DFT results

With r2SCAN ΔSCF on r2SCAN+rVV10 geometries, we obtain for a surface Ru atom (bonded to 6 Al and 4 Ru, and to S of the adsorbate; 0.1 Å above the adsorbate-free surface's top heavy atom; one of 2 alike) beside reacted COS (split into CO (on Ru) and S (on Al and Ru)) on clean RuAl(110) (coverage 1.00 per nm²) (remark: its lab check passed, but had no case like this; other products may be lower) a ruthenium 3d5/2 core-electron binding energy shift (ΔCEBE) from the same level in the substrate of 0.32 eV, a Ru 3d5/2 core-level shift excluding final-state screening, relative to the same line of the substrate of 0.40 eV and a screening component of the substrate-referenced ruthenium 3d5/2 binding-energy shift of -0.08 eV.